Calculated properties

formula & symmetry & case & method & remark & result \\
\hline
CdZn2Te3 & Cc & +1.5% biaxial strain in the (001) plane, other dimensions held & PBEsol & - & strain energy 4.550 meV/atom; average in-plane normal stress (+ tensile, − compressive) 1.575 GPa \\
Ga$_{2}$MgSe$_{3}$Te & P1, triclinic & uniaxial strain ε = -0.75% along [010] & r2SCAN & - & strain energy 0.163 meV/atom; σ (uniaxial, tension positive) -0.255 GPa \\
Cu2O & Pn-3m & +3% biaxial strain in the (111) plane & PET-MAD-S 1.6 (machine-learned potential) & - & strain energy 4.151 meV/atom; average in-plane normal stress (+ tensile, − compressive) 2.056 GPa \\
CdGeN$_{2}$ & I$\bar{4}$2d, tetragonal & ε$_{biax}$ = +1.6% in the (001) plane, all other strains zero & r2SCAN & - & strain energy 7.032 meV/atom; average in-plane normal stress (+ tensile, − compressive) 5.479 GPa \\
rhombohedral BaO$_{3}$Ti & - & biaxially strained by +2% in the (10$\bar{1}$0) plane & r2SCAN & - & strain energy 5.699 meV/atom; average in-plane normal stress (+ tensile, − compressive) 3.760 GPa \\
Ga$_{2}$SeTe & P$\bar{6}$m2, hexagonal & uniaxial strain ε = -2.4% along [11$\bar{2}$0] & vdW-DF2 & - & strain energy 3.392 meV/atom; σ (uniaxial, tension positive) -1.450 GPa \\
As$_{2}$In$_{4}$PSb & I$\bar{4}$, tetragonal & ε$_{biax}$ = +2% in the (001) plane, all other strains zero & sX-LDA & - & strain energy 9.058 meV/atom; average in-plane normal stress (+ tensile, − compressive) 2.402 GPa \\
beta′-MoO3 & P21/c & -2% biaxial strain in the (001) plane & PBEsol & - & strain energy 3.407 meV/atom; average in-plane normal stress (+ tensile, − compressive) -2.185 GPa \\
clausthalite (PbSe) & - & shear strain of +3% between the [110] and [001] directions & GFN1-xTB (tight binding) & - & strain energy 1.260 meV/atom; shear stress τ 0.475 GPa \\
Ca$_{2}$O$_{8}$Sn$_{3}$ & C2/m, monoclinic & uniaxial strain ε = -1% along [010] & rigid-ion Morse (force field) & - & strain energy 0.840 meV/atom; σ (uniaxial, tension positive) -1.935 GPa \\
ScBiO3 & Cc & -1.5% biaxial strain in the (100) plane & PET-OMat-S (machine-learned potential) & - & strain energy 3.427 meV/atom; average in-plane normal stress (+ tensile, − compressive) -2.689 GPa \\
CaO$_{6}$V$_{2}$ & C2/m, monoclinic & uniaxial strain ε = +1% along [001] & MACE-MPA-0 (machine-learned potential) & doubtful: it relaxed to a cell whose proportions differ from the given one's by over 8% & strain energy 0.221 meV/atom; σ (uniaxial, tension positive) 0.441 GPa \\
MgTe & Fm-3m & +0.5% biaxial strain in the (001) plane & LDA & - & strain energy 0.350 meV/atom; average in-plane normal stress (+ tensile, − compressive) 0.583 GPa \\
GaAl2PAs2 & I-4m2 & +1% uniaxial strain along [001] & GFN1-xTB (tight binding) & - & strain energy 0.396 meV/atom; σ (uniaxial, tension positive) 0.578 GPa \\
AlAsInP & Pmm2, orthorhombic & uniaxial strain ε = +0.75% along [001] & rMS-RPBEl & - & strain energy 0.294 meV/atom; σ (uniaxial, tension positive) 0.490 GPa \\
In$_{6}$Ir & P4/mmm, tetragonal & biaxially strained by -3% in the (001) plane & r2SCAN+D3(BJ) & doubtful & strain energy 10.85 meV/atom \\
barium nickelate (BaNiO₃) & #186 & under uniaxial strain of -3% in the [11-20] direction & optB88-vdW & doubtful & strain energy 6.300 meV/atom; σ (uniaxial, tension positive) -5.151 GPa \\
diamond (C) & - & ε$_{biax}$ = +2.4% in the (110) plane, all other strains zero & PBEsol & - & strain energy 23.26 meV/atom; average in-plane normal stress (+ tensile, − compressive) 27.38 GPa \\
O$_{2}$Si & I$\bar{4}$2d, tetragonal & uniaxial [110] strain of +3%, laterally clamped & r2SCAN & - & strain energy 2.309 meV/atom; σ (uniaxial, tension positive) 1.665 GPa \\
GeLa$_{2}$Ni$_{3}$ & P$\bar{6}$m2, hexagonal & biaxially strained by +1% in the (0001) plane & MACE-MPA-0 (machine-learned potential) & - & strain energy 1.633 meV/atom; average in-plane normal stress (+ tensile, − compressive) 1.259 GPa \\
AgS$_{4}$Sn$_{2}$Y & P2/m, monoclinic & uniaxial strain ε = -1% along [001] & LDA & - & strain energy 0.490 meV/atom; σ (uniaxial, tension positive) -0.720 GPa \\
RbMgH2F & P4/mmm & +0.75% uniaxial strain along [110] & PET-OMAD-S (machine-learned potential) & - & strain energy 0.195 meV/atom; σ (uniaxial, tension positive) 0.599 GPa \\
Al$_{3}$As$_{2}$P & P3m1, trigonal & ε$_{biax}$ = +2.4% in the (0001) plane, all other strains zero & LDA & - & strain energy 14.54 meV/atom; average in-plane normal stress (+ tensile, − compressive) 4.283 GPa \\
Ga$_{2}$InP$_{3}$ & I$\bar{4}$m2, tetragonal & biaxially strained by -3% in the (001) plane & PET-OMat-S (machine-learned potential) & - & strain energy 14.86 meV/atom; average in-plane normal stress (+ tensile, − compressive) -3.639 GPa \\